Calculated properties

Task: estimate the r2SCAN+rVV10, harmonic result for HgBe2Te3 (Pmn2_1, orthorhombic).
Answer: r2SCAN-calculated lowest optical vibrational frequency at Γ (minus sign for imaginary modes) 14 cm⁻¹, highest Γ-point phonon frequency without LO-TO splitting (r2SCAN) 491 cm⁻¹, softest cell-doubling zone-boundary phonon in r2SCAN (imaginary frequencies given as negative) 10 cm⁻¹, largest-magnitude imaginary frequency in the r2SCAN phonon spectrum (shown as negative, 0 if none) 0 cm⁻¹, highest frequency in the r²SCAN phonon dispersion 492 cm⁻¹ and ⟨ω_ph⟩ (r2SCAN) 207 cm⁻¹

Q: What does r2SCAN, harmonic give for TlBi12O20 (I23)?
A: The r2SCAN-calculated lowest optical vibrational frequency at Γ (minus sign for imaginary modes) is 42 cm⁻¹, the highest Γ-point phonon frequency without LO-TO splitting (r2SCAN) is 593 cm⁻¹, the softest cell-doubling zone-boundary phonon in r2SCAN (imaginary frequencies given as negative) is 31 cm⁻¹, the largest-magnitude imaginary frequency in the r2SCAN phonon spectrum (shown as negative, 0 if none) is 0 cm⁻¹, the highest frequency in the r²SCAN phonon dispersion is 594 cm⁻¹ and the ⟨ω_ph⟩ (r2SCAN) is 240 cm⁻¹.

Q: What does r2SCAN+D4, harmonic give for LiAg5Br6 (P3m1)?
A: The r2SCAN-calculated lowest optical vibrational frequency at Γ (minus sign for imaginary modes) is 6 cm⁻¹, the highest Γ-point phonon frequency without LO-TO splitting (r2SCAN) is 255 cm⁻¹, the softest cell-doubling zone-boundary phonon in r2SCAN (imaginary frequencies given as negative) is -14 cm⁻¹, the largest-magnitude imaginary frequency in the r2SCAN phonon spectrum (shown as negative, 0 if none) is -14 cm⁻¹ and the highest frequency in the r²SCAN phonon dispersion is 310 cm⁻¹.

Task: estimate the r2SCAN, harmonic result for pyrochlore La2Ir2O7.
Answer: r2SCAN-calculated lowest optical vibrational frequency at Γ (minus sign for imaginary modes) 44 cm⁻¹, highest Γ-point phonon frequency without LO-TO splitting (r2SCAN) 583 cm⁻¹, softest cell-doubling zone-boundary phonon in r2SCAN (imaginary frequencies given as negative) 39 cm⁻¹, largest-magnitude imaginary frequency in the r2SCAN phonon spectrum (shown as negative, 0 if none) 0 cm⁻¹, highest frequency in the r²SCAN phonon dispersion 597 cm⁻¹ and ⟨ω_ph⟩ (r2SCAN) 327 cm⁻¹

Q: What does r2SCAN, harmonic give for Ta3RhGe2C (Fd-3m, cubic)?
A: The r2SCAN-calculated lowest optical vibrational frequency at Γ (minus sign for imaginary modes) is 79 cm⁻¹, the highest Γ-point phonon frequency without LO-TO splitting (r2SCAN) is 680 cm⁻¹, the softest cell-doubling zone-boundary phonon in r2SCAN (imaginary frequencies given as negative) is 57 cm⁻¹, the largest-magnitude imaginary frequency in the r2SCAN phonon spectrum (shown as negative, 0 if none) is 0 cm⁻¹, the highest frequency in the r²SCAN phonon dispersion is 680 cm⁻¹ and the ⟨ω_ph⟩ (r2SCAN) is 221 cm⁻¹.

Task: estimate the r2SCAN, harmonic result for ZnTa2O6 (R3, rhombohedral).
Answer: r2SCAN-calculated lowest optical vibrational frequency at Γ (minus sign for imaginary modes) 98 cm⁻¹, highest Γ-point phonon frequency without LO-TO splitting (r2SCAN) 937 cm⁻¹, softest cell-doubling zone-boundary phonon in r2SCAN (imaginary frequencies given as negative) 59 cm⁻¹, largest-magnitude imaginary frequency in the r2SCAN phonon spectrum (shown as negative, 0 if none) 0 cm⁻¹, highest frequency in the r²SCAN phonon dispersion 955 cm⁻¹ and ⟨ω_ph⟩ (r2SCAN) 355 cm⁻¹

Task: estimate the r2SCAN, harmonic result for Ag8In8SbTe7S7I (P1, triclinic).
Answer: r2SCAN-calculated lowest optical vibrational frequency at Γ (minus sign for imaginary modes) 16 cm⁻¹, highest Γ-point phonon frequency without LO-TO splitting (r2SCAN) 298 cm⁻¹, softest cell-doubling zone-boundary phonon in r2SCAN (imaginary frequencies given as negative) 18 cm⁻¹, largest-magnitude imaginary frequency in the r2SCAN phonon spectrum (shown as negative, 0 if none) 0 cm⁻¹, highest frequency in the r²SCAN phonon dispersion 307 cm⁻¹ and ⟨ω_ph⟩ (r2SCAN) 125 cm⁻¹

Q: What does r2SCAN, harmonic give for Be2GaPN4 (I-42m, tetragonal)?
A: The r2SCAN-calculated lowest optical vibrational frequency at Γ (minus sign for imaginary modes) is 275 cm⁻¹, the highest Γ-point phonon frequency without LO-TO splitting (r2SCAN) is 927 cm⁻¹, the softest cell-doubling zone-boundary phonon in r2SCAN (imaginary frequencies given as negative) is 173 cm⁻¹, the largest-magnitude imaginary frequency in the r2SCAN phonon spectrum (shown as negative, 0 if none) is 0 cm⁻¹, the highest frequency in the r²SCAN phonon dispersion is 1054 cm⁻¹ and the ⟨ω_ph⟩ (r2SCAN) is 595 cm⁻¹.